First-principles data

When Sc2CuSiN4 [P-6m2] is calculated with SevenNet-l3i5 (machine-learned potential), the lowest optical phonon at the zone centre (negative if imaginary) is 92.93 cm⁻¹.
When SnO2 [P42/nmc] is calculated with DFT (PBEsol), the lowest optical phonon at the zone centre (negative if imaginary) is -30.40 cm⁻¹.
We ran Stillinger-Weber (force field) on ordered HgSe₀.₈Te₀.₂ [I4̄m2] (uniaxial strain ε = -2% along [001]) and found that its lowest optical phonon at the zone centre (negative if imaginary) is 33.27 cm⁻¹.
When GdMn₂Sb₂ [P3̄m1] is calculated with MACE-MPA-0 (machine-learned potential), the lowest optical phonon at the zone centre (negative if imaginary) is 67.07 cm⁻¹.
When MgCdZn2S4 [P3m1] (+2% biaxial strain in the (0001) plane) is calculated with DFT (PBEsol), the lowest optical phonon at the zone centre (negative if imaginary) is 42.39 cm⁻¹.
When Ba₂ZrTiO₆ [Amm2] (under biaxial strain of +2% in the (100) plane) is calculated with PET-MAD-S 1.6+D3(BJ) (machine-learned potential), the lowest optical phonon at the zone centre (negative if imaginary) is 87.12 cm⁻¹.
We ran MACE-MPA-0 (machine-learned potential) on RbLuTi₂O₆ [Amm2] and found that its lowest optical phonon at the zone centre (negative if imaginary) is 16.84 cm⁻¹.
We ran MACE-MPA-0 (machine-learned potential) on YIr2 [Fd-3m] (on the lattice of YAl2) and found that its lowest optical phonon at the zone centre (negative if imaginary) is 21.00 cm⁻¹.
When TiO₂-II (uniaxial ε_[001] = -1.5%, ε_⊥ = 0) is calculated with GFN1-xTB (tight binding), the lowest optical phonon at the zone centre (negative if imaginary) is 145.2 cm⁻¹.
When KHgCl₃ [Pm3̄m] is calculated with SevenNet-l3i5 (machine-learned potential), the lowest optical phonon at the zone centre (negative if imaginary) is -41.19 cm⁻¹.
We ran DFT (PBEsol) on CSi₃O₈ [Cmmm] and found that its lowest optical phonon at the zone centre (negative if imaginary) is -642.5 cm⁻¹.
We ran DFT (PBE) on a sheet of Sb2Se2Te (+4.5% biaxial strain in its plane) and found that its lowest optical phonon at the zone centre (negative if imaginary) is 30.66 cm⁻¹.
We ran PET-MAD-S 1.6 (machine-learned potential) on TiPd4AuZn2 [R-3m] and found that its lowest optical phonon at the zone centre (negative if imaginary) is 60.48 cm⁻¹.
We ran GFN1-xTB (tight binding) on ordered Ge₀.₈₇₅Si₀.₁₂₅ [Amm2] (strained +6.75% in shear between [001] and [100]) and found that its lowest optical phonon at the zone centre (negative if imaginary) is 49.33 cm⁻¹.
Experimentally, AlN (P63mc) has an electronic permittivity of 4.6 and a refractive index of 2.15 (at 413.3 nm). We ran DFT (PBEsol) on AlN and found that its lowest optical phonon at the zone centre (negative if imaginary) is 235.8 cm⁻¹, its mean electronic relative permittivity is 4.531, its long-wavelength refractive index (mean over directions) is 2.129 and its birefringence (extraordinary less ordinary index) is 0.054.
We ran RPBE on In₃PSb₂ [I4̄m2] and found that its lowest optical phonon at the zone centre (negative if imaginary) is 38.61 cm⁻¹.
When cubic antiperovskite Ca₃SnO (under biaxial strain of +1.5% in the (001) plane) is calculated with MACE-MPA-0+D3(BJ) (machine-learned potential), the lowest optical phonon at the zone centre (negative if imaginary) is 113.2 cm⁻¹.
We ran DFT (r2SCAN) on GaB₂As₃ [Imm2] (under biaxial strain of +1% in the (001) plane) and found that its lowest optical phonon at the zone centre (negative if imaginary) is 111.7 cm⁻¹.
We ran PET-OMat-S (machine-learned potential) on Ag₅CuGaSn [Pmm2] and found that its lowest optical phonon at the zone centre (negative if imaginary) is 46.77 cm⁻¹.
When CuSn₂CdO₄ [Pm] is calculated with MACE-MPA-0 (machine-learned potential), the lowest optical phonon at the zone centre (negative if imaginary) is 59.03 cm⁻¹.
We ran DFT (PBEsol) on a 2D sheet of GeSe (same cell size and shape as GeS) and found that its lowest optical phonon at the zone centre (negative if imaginary) is 69.13 cm⁻¹.
We ran DFT (r2SCAN) on Ag₂PdO₂ [Immm] (under an applied pressure of 8 GPa) and found that its lowest optical phonon at the zone centre (negative if imaginary) is 37.76 cm⁻¹.
When ordered Sn₀.₂₅Ge₀.₇₅ [P3m1] (strained +4.5% in shear between [11̄00] and [112̄0]) is calculated with DFT (PBEsol), the lowest optical phonon at the zone centre (negative if imaginary) is 36.47 cm⁻¹.
When CoAgAl₂ [P4/mmm] (under biaxial strain of -3.6% in the (001) plane) is calculated with PET-OMat-S (machine-learned potential), the lowest optical phonon at the zone centre (negative if imaginary) is 74.34 cm⁻¹.